Simulation summary

Within r2SCAN+rVV10//rev-vdW-DF2, the surface reaction CH3CH2CH2_ads → CH3CHCH2_ads + H_ads on NiSi(111), Ni/Si termination (remark: the same calculation in rev-vdW-DF2 missed its lab check; the barrier may be too low, as DFT didn't follow the whole path) is found to have an activation barrier relative to the adsorbed reactant of 1.47 eV. Within optB88-vdW//rev-vdW-DF2, the splitting of adsorbed SiF2I into adsorbed SiF2 and one iodine adatom on the silicon-terminated (10-11) plane of hexagonal MoSi2 (remark: the same calculation in rev-vdW-DF2 missed its lab check; the surface itself rearranges) is found to have an activation barrier relative to the adsorbed reactant of 0.31 eV. Within RPBE//rev-vdW-DF2, the surface reaction CH3C(C)C(C)CH2_ads → CH2C(C)C(C)CH2_ads + H_ads on single-crystal Ru(10-15) is found to have an activation barrier relative to the adsorbed reactant of 1.03 eV. the reaction CH2C(C)CH2* → CH2CC* + CH2* on Al-terminated θ-CuAl2(001) was studied in optB88-vdW//rev-vdW-DF2 (remark: the same calculation in rev-vdW-DF2 missed its lab check; the surface itself rearranges), where its activation barrier relative to the adsorbed reactant equals 1.62 eV. the surface reaction CH3NH_ads → CH2NH_ads + H_ads on CoSi2(110), Co/Si termination was studied in rev-vdW-DF2 (remark: this method missed its lab check), where its activation barrier relative to the adsorbed reactant equals 0.97 eV. the reaction O2* → 2 O* on Ir(111) precovered with 1.9 (MeCp) per nm² (1.61 nm² cell) was studied in r2SCAN+rVV10//rev-vdW-DF2 (remark: the same calculation in rev-vdW-DF2 missed its lab check on clean surfaces' barriers), where its activation barrier relative to the adsorbed reactant equals 0.17 eV and its reverse barrier referenced to the products adsorbed separately equals 2.69 eV. the reaction SiH2OH* → SiHOH* + H* on Si-terminated Mo5Si3(110) was studied in optB88-vdW//rev-vdW-DF2 (remark: the same calculation in rev-vdW-DF2 missed its lab check), where its activation barrier relative to the adsorbed reactant equals 0.63 eV. Within RPBE//rev-vdW-DF2, breakdown of COOH already adsorbed on Al/Rh-terminated RhAl(110) into CO* and OH* (remark: the saddle is mainly another motion than the bond's breaking) is found to have an activation barrier relative to the adsorbed reactant of 0.45 eV. Within optB88-vdW//rev-vdW-DF2, the formation of Ta(CH3O)4* and CH3O* from Ta(CH3O)5* on the Al-terminated (110) face of Al3Ta precoated with aluminum at 17.2 at./nm² (1.86 nm² cell) (remark: the same calculation in rev-vdW-DF2 missed its lab check on clean surfaces' barriers; the barrier may be too high, as the path starts above the reactants' lowest state) is found to have an activation barrier relative to the adsorbed reactant of 0.78 eV and a transition-state energy referenced to the vapor-phase reactant of -1.55 eV. Within optB88-vdW//rev-vdW-DF2, bond scission in adsorbed NCCN to give 2 CN* on Rh(111) (remark: the same calculation in rev-vdW-DF2 missed its lab check) is found to have an activation barrier relative to the adsorbed reactant of 0.78 eV. Within RPBE//rev-vdW-DF2, the elementary step CH3C(CH)NC(CH3)(O)NC(CH2)CH2* + * → CH3C(CH)NC(CH3)O* + CH2C(CH2)N* on Cu(111) is found to have an activation barrier relative to the adsorbed reactant of 0.21 eV. the surface reaction CH3N_ads → CH3_ads + N_ads on single-crystal Mo(111) was studied in RPBE//rev-vdW-DF2, where its activation barrier relative to the adsorbed reactant equals 1.00 eV. Within rev-vdW-DF2, I abstraction from adsorbed SiI2OC(CH3)(CHC(CH3)(O)), giving SiIOC(CH3)(CHC(CH3)(O))* + I*, on Si-terminated NiSi2(111) (remark: this method missed its lab check) is found to have an activation barrier relative to the adsorbed reactant of 0.52 eV. the reaction Sc(MeCp)2* → Sc(MeCp)* + (MeCp)* on Al/Sc-terminated Al3Sc(111) was studied in RPBE//rev-vdW-DF2 (remark: DFT didn't follow the whole path), where its activation barrier relative to the adsorbed reactant equals 0.35 eV. the reaction CH3CH* → CH2CH* + H* on N/Ti-terminated TiN(100) was studied in rev-vdW-DF2 (remark: this method missed its lab check), where its activation barrier relative to the adsorbed reactant equals 1.25 eV. the reaction Hf(N(CH3)2)(NH2)* → Hf(HN(CH3)2)(NH)* on Hf/N-terminated HfN(100) was studied in rev-vdW-DF2 (remark: this method missed its lab check; the program warned about an electronic state), where its activation barrier relative to the adsorbed reactant equals 2.08 eV. the reaction PO* → O* + P* on Al/Co-terminated CoAl(110) was studied in optB88-vdW//rev-vdW-DF2 (remark: the same calculation in rev-vdW-DF2 missed its lab check), where its activation barrier relative to the adsorbed reactant equals 0.12 eV. Within r2SCAN+rVV10//rev-vdW-DF2, the surface reaction SiCl(CH3)3_ads → Si(CH3)3_ads + Cl_ads on single-crystal W(110) (remark: the same calculation in rev-vdW-DF2 missed its lab check) is found to have an activation barrier relative to the adsorbed reactant of 0.44 eV and a transition-state energy referenced to the vapor-phase reactant of -0.35 eV. MoI2(a) → MoI(a) + I(a) on the Si-terminated (110) face of Mo3Si was studied in RPBE//rev-vdW-DF2, where its activation barrier relative to the adsorbed reactant equals 0.33 eV. Within optB88-vdW//rev-vdW-DF2, the dissociation of adsorbed SiI2CH3 into adsorbed CH3 and SiI2 on the Si-terminated NbSi2(10-12) surface (remark: the same calculation in rev-vdW-DF2 missed its lab check) is found to have an activation barrier relative to the adsorbed reactant of 1.17 eV. the dissociation of adsorbed CH2NCH into adsorbed CH2N and adsorbed CH on the Ru/Si-terminated (110) surface of CsCl-type RuSi was studied in rev-vdW-DF2 (remark: this method missed its lab check), where its activation barrier relative to the adsorbed reactant equals 0.99 eV. Within optB88-vdW//rev-vdW-DF2, the reaction cyclo[C(CH3)(Si)CHCHCHCH]* → (MeCp)* + Si* on Si-terminated PtSi(011) (axes b < a < c) (remark: the same calculation in rev-vdW-DF2 missed its lab check) is found to have an activation barrier relative to the adsorbed reactant of 0.62 eV. the reaction Ta(CH3)2(NH3)Cl2* → Ta(CH3)(NH3)Cl2* + CH3* on N-terminated ε-TaN(10-11) was studied in rev-vdW-DF2 (remark: this method missed its lab check), where its activation barrier relative to the adsorbed reactant equals 0.45 eV. Within r2SCAN+rVV10//rev-vdW-DF2, the reaction Al(dmap)Cl2* → AlCl2* + dmap* on Al/Ni-terminated NiAl(110) (dmap: 1-dimethylamino-2-propoxide) (remark: the same calculation in rev-vdW-DF2 missed its lab check; an adsorbate has partly split; DFT didn't follow the whole path) is found to have an activation barrier relative to the adsorbed reactant of 1.28 eV. Within optB88-vdW//rev-vdW-DF2, the reaction HCHO* → CH2* + O* on Al-terminated RuAl(100) (remark: the same calculation in rev-vdW-DF2 missed its lab check) is found to have an activation barrier relative to the adsorbed reactant of 0.79 eV and a transition-state energy referenced to the vapor-phase reactant of -1.21 eV.